## Ti3W3Al2C4 [P-3m1, #164]
PW91 results
remark: doubtful: it includes the strain energy of another functional's geometry
heat of formation: -0.53 eV atom⁻¹

## Sb [C2/m, #12], +0.75% biaxial strain in the (11-20) plane
PBEsol results
a-axis lattice constant: 7.527 Å
unit cell dimension b: 4.314 Å
c-axis length: 4.474 Å